Simulation summary

PBE0-D3(BJ) predicts that the gas-phase reaction AlMe2Cl + NH3 → AlMeCl(NH2) + CH4 (remark: not checked against measurements; the barrier from the reactants' complex may be much higher) has an enthalpy of activation, ΔH‡, at T = 298 K for a single step, with separated reactants as the zero of enthalpy of 4.0 kJ/mol and an activation entropy at 298 K and 1 bar for a single step, relative to separated reactants of -154 J/(mol K). PBE0-D3(BJ) gives the gas-phase reaction SiH3(CH2Ph) → SiH2 + toluene (remark: the same calculation in ωB97M-V missed its lab check) a single-step enthalpy barrier at 298 K of 273.4 kJ/mol and a ΔS^‡ for one step at 298 K, 1 bar of 9 J/(mol K). PW6B95-D3(BJ)//ωB97X-D3(BJ) gives the gas-phase reaction HCl + Si(OCH3)(OSiH3)3 → CH3OH + SiCl(OSiH3)3 (second reactant: a molecular model of a methoxy group; surface modeled: silica) (remark: not checked against measurements) a ΔH‡(298 K) relative to separated reactants on the singlet surface of 62.2 kJ/mol. PBE0-D3(BJ)//ωB97X-D3(BJ) predicts that the gas-phase reaction MoO2Br2 + Si(OH)(CH3)(OSiH3)2 → MoO(OSi(CH3)(OSiH3)2)(OH)Br2 (second reactant: a molecular model of a silanol beside a methyl; surface modeled: a low-k organosilicate) (remark: not checked against measurements) has a ΔH‡(298 K) relative to separated reactants on the singlet surface of 49.9 kJ/mol. PBE0-D3(BJ)//ωB97X-D3(BJ) predicts that the gas-phase reaction MoO2Br2 + SiH(OSiH3)3 → Mo(OSi(OSiH3)3)(OH)Br2 (second reactant: a molecular model of a hydride; surface modeled: silica) (remark: not checked against measurements) has a ΔH‡(298 K) relative to separated reactants on the singlet surface of 156.4 kJ/mol. ωB97M-V//PBE0-D3(BJ) predicts that the gas-phase reaction SiH3(OH) → SiH2 + H2O (remark: not checked against measurements) has a single-step enthalpy barrier at 298 K of 327.6 kJ/mol, a one-step free-energy barrier, ΔG‡, at T = 298 K and p = 1 bar of 326 kJ/mol, a one-step free-energy barrier, ΔG‡, at T = 500 K and p = 1 bar of 325 kJ/mol and a one-step free-energy barrier, ΔG‡, at T = 700 K and p = 1 bar of 325 kJ/mol. CCSD(T)//ωB97X-D3(BJ) predicts that the exchange reaction SiH2I2(g) + AlCl3(g) → SiHClI2(g) + AlHCl2(g) (remark: not checked against measurements; its basis overbinds saddles with such heavy atoms, so the barrier is probably too low) has a ΔH‡(298 K) relative to separated reactants on the singlet surface of 67.3 kJ/mol. ωB97M-V//ωB97X-D3(BJ) predicts that the gas-phase protolysis SiHCl3 + CH3CH(CH3)OH → SiCl3OCH(CH3)2 + H2 (remark: this method missed its lab check on activation energies) has a ΔH‡(298 K) relative to separated reactants on the singlet surface of 106.6 kJ/mol. PBE0-D3(BJ) predicts that the gas-phase reaction PH2(NCO) → PH + HNCO (remark: not checked against measurements; the products need a change of spin) has a single-step enthalpy barrier at 298 K of 257.2 kJ/mol and a ΔS^‡ for one step at 298 K, 1 bar of 2 J/(mol K). CCSD(T)//PBE0-D3(BJ) gives the gas-phase reaction Ag(iPr-amd) + H2O → Ag(OH) + HiPr-amd (iPr-amd: N,N'-diisopropylacetamidinato) (remark: not checked against measurements; the saddle lies below the separated products; the reactants first form a complex; the barrier from the reactants' complex may be much higher) an enthalpy of activation, ΔH‡, at T = 298 K for a single step, with separated reactants as the zero of enthalpy of -57.2 kJ/mol. CCSD(T)//PBE0-D3(BJ) gives the gas-phase reaction AlCl2(NHEt) → AlCl2(NH2) + C2H4 (remark: not checked against measurements) a single-step enthalpy barrier at 298 K of 320.5 kJ/mol. r2SCAN-D4//ωB97X-D3(BJ) predicts that the gas-phase protolysis SiCl(CH3)3 + HI → SiI(CH3)3 + HCl (remark: the same calculation in ωB97M-V missed its lab check on activation energies) has a ΔH‡(298 K) relative to separated reactants on the singlet surface of 137.9 kJ/mol. r2SCAN-D4//PBE0-D3(BJ) gives the gas-phase reaction SrCp2 + H2O → SrCp(OH) + CpH (remark: not checked against measurements; the saddle lies below the separated products; the barrier from the reactants' complex may be much higher) an enthalpy of activation, ΔH‡, at T = 298 K for a single step, with separated reactants as the zero of enthalpy of -2.3 kJ/mol. CCSD(T)//PBE0-D3(BJ) predicts that the gas-phase reaction SnH3(SiH3) → SnH2 + SiH4 (remark: not checked against measurements) has a single-step enthalpy barrier at 298 K of 138.4 kJ/mol. r2SCAN-D4//PBE0-D3(BJ) predicts that the gas-phase reaction ZrCp2Cl2 + H2O → ZrCpCl2(OH) + CpH (remark: not checked against measurements; the barrier from the reactants' complex may be much higher) has an enthalpy of activation, ΔH‡, at T = 298 K for a single step, with separated reactants as the zero of enthalpy of 69.6 kJ/mol. RPBE//PBE0-D3(BJ) gives the gas-phase reaction Mo((CH3)3CN)2(N(CH3)2)2 → Mo((CH3)3CN)2(CH3NCH2) + HN(CH3)2 (remark: the same calculation in ωB97M-V missed its lab check on main-group barriers; the saddle lies below the separated products) a single-step activation enthalpy at 298 K of 160.0 kJ/mol.